formula, space group, case, method, remark, surface energy [J/m²]
Au8InSn2 (1 0 0) surface, #12, t_film = 14.7 Å, DFT-LDA, doubtful: it includes the strain energy of another functional's geometry, 1.0